First-principles data

1. gallium vanadium sulfide Ga2V2S5 (R3m, no. 160): HSE06 hybrid DFT calculated minimum direct energy gap 1.63 eV
2. O'3-NaNiO2 (C2/m): r2SCAN meta-GGA rigidity modulus 81 GPa, Young modulus 202 GPa
3. SnGe5Si (I-4): r2SCAN meta-GGA formation energy from the elements 0.03 eV/atom
4. Sn2OS3 (P63mc, no. 186): r²SCAN+rVV10 calculated minimum direct energy gap 1.31 eV
5. hafnium zirconium nitride Hf4Zr3N (C2, no. 5): r2SCAN meta-GGA volume 20.4 Å3/atom
6. molybdenum technetium bromide MoTcBr7 (P2/c, no. 13): r²SCAN+rVV10 volume 28.6 Å3/atom
7. KMn3Fe2O8(OH)3 (P63/m, no. 176): r²SCAN+U rigidity modulus 64.3 GPa, Young modulus 165 GPa
8. YZn2MoO6 (P1): r2SCAN meta-GGA net magnetic moment μ 0.02 μB per atom
9. CoMnF6 (C2/c): r²SCAN+U net magnetic moment μ 0.00 μB per atom
10. intermetallic MnNi3 (P63/mmc, no. 194): DFT (PBEsol) highest magnetic moment on any atom 2.84 μB, saturation magnetization 1.21 T, abs((N_↑ − N_↓)/(N_↑ + N_↓)) at EF 13 %, min(E_non-FM) − EFM 22 meV per magnetic atom; vs measured: MnNi3 (Pm-3m): saturation magnetisation 1.13 T (aged for maximum atomic ordering, approximate value); MnNi3 (phase not stated): ordered moment 3.2 μB (for Mn, ordered alloy, approximate, neutron diffraction and magnetization)
11. barium calcium germanide Ba4CaGe (P4/nmm, no. 129): r2SCAN meta-GGA highest magnetic moment on any atom 0.08 μB, saturation magnetization 0.00 T, min(E_non-FM) − EFM 62 meV per magnetic atom
12. PdSiS3 (C2/m, no. 12): HSE06 with spin-orbit coupling calculated energy gap 2.31 eV
13. rubidium iron titanium fluoride RbFe5Ti5F36 (P2/m, no. 10): r²SCAN+U formation energy from the elements -3.15 eV/atom
14. iridium tungsten selenide IrWSe5 (P21, no. 4): r²SCAN+rVV10 ρ_calc 8.13 g/cm3, energy above the lowest-energy combination of other phases 94 meV atom⁻¹, cohesive energy Ec 4.58 eV/atom
15. intermetallic YPdPt6Al4 (P-6m2, no. 187): r2SCAN meta-GGA bulk modulus K 168 GPa
16. barium cobalt oxide BaCo4O5 (I-4, no. 82): r2SCAN meta-GGA ρ_calc 5.73 g/cm3, energy above the lowest-energy combination of other phases 102 meV atom⁻¹, cohesive energy Ec 4.91 eV/atom
17. hafnium molybdenum oxide HfMoO5 (Pnma, no. 62): r²SCAN+rVV10 volume 18.9 Å3/atom
18. gallium tantalum oxide Ga2TaO3 (Pc, no. 7): r2SCAN meta-GGA net magnetic moment μ 0.00 μB per atom
19. Sr5P2O2 (Pnma, no. 62): r2SCAN meta-GGA formation energy from the elements -1.96 eV/atom
20. Ba3FeTiN4 (C2/m): r2SCAN meta-GGA ρ_calc 5.31 g/cm3, energy above the lowest-energy combination of other phases 24 meV atom⁻¹, cohesive energy Ec 4.88 eV/atom
21. Ga2SiO3 (P-1): r2SCAN meta-GGA ρ_calc 4.08 g/cm3, energy above the lowest-energy combination of other phases 74 meV atom⁻¹, cohesive energy Ec 5.17 eV/atom, DOS at EF 0.06 per eV per atom
22. V3O5 (trivanadium pentoxide) (Cc, no. 9): r²SCAN+U min(E_non-FM) − EFM -5.5 meV per magnetic atom
23. cadmium beryllium oxide CdBe2O3 (P-421m, no. 113): r2SCAN meta-GGA net magnetic moment μ 0.00 μB per atom
24. calcium titanium selenide Ca2TiSe4 (P1, no. 1): r2SCAN meta-GGA volume 25.7 Å3/atom
25. intermetallic Y2Fe5Co12 (R-3m, no. 166): r2SCAN meta-GGA net magnetic moment μ 1.74 μB per atom
26. Li3FeN2 (lithium iron nitride) (Ibam, no. 72), double counting: following, bands: r2scan, kelvin: 600: r²SCAN+DMFT at 600 K magnetic-ion contribution to the states at the poorer edge of the DMFT gap (0 if there is no gap or a wide band sets it) 0.00 %
27. nickel indium oxide Ni2In2O5 (C2/c, no. 15): r²SCAN+U volume 11.3 Å3/atom
28. Sc10ZrO2N10 (C2/m, no. 12): HSE06 hybrid DFT calculated minimum direct energy gap 1.41 eV
29. gold hafnium titanium oxide AuHfTiO5 (P-1, no. 2): r²SCAN+U net magnetic moment μ 0.00 μB per atom
30. calcium titanium nitride Ca3TiN3 (Cmcm, no. 63): r2SCAN meta-GGA highest magnetic moment on any atom 0.28 μB, saturation magnetization 0.00 T, min(E_non-FM) − EFM -76 meV per magnetic atom
31. CuMnOSe (P2/c, no. 13): r²SCAN+rVV10 net magnetic moment μ 0.00 μB per atom
32. molybdenum manganese silicide Mo2Mn3Si (P63/mmc, no. 194), (11-22)-oriented surface: r²SCAN+rVV10 surface energy σ 2.59 J/m^2